[rev-vdW-DF2] Si2H6* → 2 SiH3* on F-precovered Mo(110) (7.1 F/nm²), cell cross-section 1.12 nm^2 (remark: not checked against measurements; the layer rearranges into a higher form than its reference, and a lower one may exist; an adsorbate has partly split; an adsorbed state may be short-lived; it may split as it lands): reaction energy for separately adsorbed reactants and products = 0.26 eV
[PBEsol on r²SCAN geometries] TiSi in Pnma, Li migration by the vacancy mechanism, on Si's site, paired with a vacancy of Si, axes b < c < a (remark: not checked against measurements): binding energy of the solute–vacancy pair (positive values mean binding) = -0.04 eV
[r²SCAN ΔSCF on r²SCAN+rVV10 geometries] (0001) face of wurtzite-structure ZnO after hydroxylation, carrying 5.6 OH bridges per nm², Al atom (in C4H10AlO; bonded to O and C, and to 2 O of the surface) of the adsorbed product of the step O-H* + AlMe2(OiPr) → O-AlMe(OiPr)* + CH4, adsorption density 0.92 nm⁻² (remark: not checked against measurements; the slab has an unscreened polarization field; the product may have lower forms): Al 2p3/2 core-electron binding energy shift (ΔCEBE) from Al attached to O and 2 C in gaseous (CH3)2AlOCH(CH3)2 = -3.30 eV, initial-state part of the Al 2p3/2 shift (relative to Al bonded to O and 2 C in gaseous AlMe2(OiPr)) = -2.07 eV, final-state (screening) contribution to the Al 2p3/2 core-level binding-energy shift relative to Al bonded to O and 2 C in gaseous AlMe2(OiPr) = -1.23 eV
[RPBE//r²SCAN+rVV10] ZnF2(110) with a single ZnF2 unit added, reaction Zn* + 2 F* + PMe3(g) → ZnF2(PMe3)(g) at the added Zn atom (originally bonded to 5 F), 1.65 nm^2 surface supercell (remark: not checked against measurements): overall reaction energy, normalized per atom removed = 0.01 eV
[optB88-vdW//rev-vdW-DF2] reaction Al(iPr-amd)I2* → AlI2* + iPr-amd* on Al/Cu-terminated θ-CuAl2(101), iPr-amd: N,N'-diisopropylacetamidinate (remark: the same calculation in rev-vdW-DF2 missed its lab check): reaction barrier measured from the adsorbed reactant = 0.30 eV, apparent activation barrier, referenced to the gas-phase reactant = -1.16 eV
[r²SCAN+rVV10] α-cristobalite SiO2(101) with a single-silanol density of 4.9 nm⁻², band of the O-H stretch of OH bonded to Si and Zr (one mode per cell) at the reacting site after the step Zr-O-H* + Hf(NMe2)4 → Zr-O-Hf(NMe2)3* + HNMe2 (earlier: ZrCl4 binds at O-H and loses Cl as HCl, then H2O replaces the grafted group's Cl with OH, releasing HCl (three times)), supercell cross-section 1.6 nm² (remark: the product may have lower forms): ⟨d⟩ of the stretching bonds = 0.973 angstrom, longitudinal Cartesian force constant between the bonded atoms = 44.8 eV/Å²
[transition-state theory on RPBE with PBEsol's prefactor] single Al adatom at a densely packed step edge of Ta(110) (remark: the same calculation in r2SCAN+rVV10 missed its lab check on barriers): jump rate per path over the step edge to the lower terrace at 25 °C = 0.011 s⁻¹, jump rate per path over the step edge to the lower terrace at 100 °C = 9.7 s⁻¹, jump rate per path over the step edge to the lower terrace at 250 °C = 22000 s⁻¹, jump rate per path over the step edge to the lower terrace at 400 °C = 1.6e+06 s⁻¹
[r²SCAN on r²SCAN+rVV10 geometries] hydroxylated α-Al2O3(0001), with 15.3 bridging OH per nm², C atom (in C9H24HfN3; bonded to 3 H and C; one of 3 alike) of the adsorbed product of the step O-H* + Hf(NEtMe)4 → O-Hf(NEtMe)3* + HNEtMe, coverage 0.73 per nm² (remark: the product may have lower forms): peak-to-peak variation of the initial-state carbon 1s shift among like atoms = 0.11 eV
[r²SCAN+rVV10 on rev-vdW-DF2 geometries] bare RuAl(110), ordered monolayer of the phosphonic acid C10H6F17O3P (R-PO(OH)2 → RPO3H* + ½ H2, R = 1H,1H,2H,2H-perfluorodecyl) (remark: not checked against measurements; r2SCAN+rVV10's magnetism here may be an artefact; a small difference, which magnifies errors): differential reaction energy per molecule from 2.28 to 2.66 molecules/nm² (negative = favorable) = -2.3 eV, differential reaction energy per molecule from 2.66 to 3.19 molecules/nm² (negative = favorable) = -3.8 eV
[DD-RSH-CAM] Mg3CdTe4 in P-43m, no. 215, Pt on the Mg site (PtMg), alloy with ordered site occupancies (remark: spin-orbit coupling matters here, and is left out; less sure for a partly filled d or f shell; a charge may not be stable): double donor level (2+/+) above Ev = 0.11 eV, double donor level (2+/+) below Ec = 3.24 eV
[transition-state theory on rev-vdW-DF2//r²SCAN+rVV10] AlN(10-10) surface terminated by one NH2 per top-layer Al and one H per top-layer N, reaction N-H* + N-Ta(NH2)4* → (N)2Ta(NH2)3* + NH3 (condensation; following N-H* + TaCl5 → N-TaCl4* + HCl and then N-TaCl4* + NH3 → N-TaCl3(NH2)* + HCl and then N-TaCl3(NH2)* + NH3 → N-TaCl2(NH2)2* + HCl and then N-TaCl2(NH2)2* + NH3 → N-TaCl(NH2)3* + HCl and then N-TaCl(NH2)3* + NH3 → N-Ta(NH2)4* + HCl; the grafted Ta is bonded to one N of the surface), periodic surface cell, 0.93 nm² (remark: not checked against measurements; a surface group had already gained or lost an atom, unlike in the equation; the products lie above the transition state; the starting fragment isn't quite the equation's): log10 k (s⁻¹) for barrier crossing starting from an intermediate, 100 °C = 7.0, log10 k (s⁻¹) for barrier crossing starting from an intermediate, 200 °C = 8.3, log10 k (s⁻¹) for barrier crossing starting from an intermediate, 300 °C = 9.1, log10 k (s⁻¹) for barrier crossing starting from an intermediate, 400 °C = 9.6
[harmonic transition-state theory on r²SCAN+rVV10//rev-vdW-DF2] reaction Ir(acac)(CO)2* → Ir(acac)(CO)* + CO* on Ir(211) precovered with 7.7 CO per nm², 1.82 nm² cell, acac: acetylacetonate (remark: the same calculation in rev-vdW-DF2 missed its lab check on clean surfaces' barriers; may be too fast, as any rise to the separated fragments isn't counted): common logarithm of the reaction probability per surface collision from the gas phase at 300 °C, layer blocking not included = 0.0